{"compound": "polar orthorhombic zirconia", "method": "LDA", "remark": "doubtful", "formation enthalpy [eV per atom]": -3.88, "experiment": "ZrO2 (phase not stated): formation enthalpy = -1101.3 kJ/mol, or -3.8047 eV/atom (298 K)"}
{"compound": "Ga2NP", "space_group": "P3m1, #156", "system": "[0001] axis strained by +2.4%, remaining dimensions unchanged", "method": "r2SCAN", "DOS within ~0.2 eV of EF [states/eV per atom]": 0.074, "strain energy per atom [meV atom⁻¹]": 7.589, "uniaxial stress (+ tensile, − compressive) [GPa]": 6.208}
{"compound": "Pd2RuNiGe2", "space_group": "P-6m2", "method": "r2SCAN", "computed energy band gap [eV]": 0.00}
{"compound": "ordered Ga0.5Al0.5P", "space_group": "P3m1, #156", "method": "PBE", "formation enthalpy [eV per atom]": -0.52}
{"compound": "WMoGe2Si2", "space_group": "Cm", "system": "+2.4% biaxial strain in the (010) plane", "method": "LDA (VWN)", "computed energy band gap [eV]": 0.00}
{"compound": "MgZnO2", "space_group": "I41/amd", "system": "-0.5% uniaxial strain along [100]", "method": "PET-OMAD-S (machine-learned potential)", "volume per atom [Å³ per atom]": 9.5}
{"compound": "potassium hexabromoselenate (K2SeBr6)", "space_group": "Fm-3m, #225", "system": "[111] axis strained by +2%, remaining dimensions unchanged", "method": "PBE", "remark": "doubtful", "mh* (harmonic average over directions) [m_0]": 1.197}
{"compound": "D022 tantalum trialuminide", "system": "uniaxially strained by +1% along [001]", "method": "PBE", "lowest optical phonon frequency at Γ (imaginary shown as negative) [cm-1]": 152.5}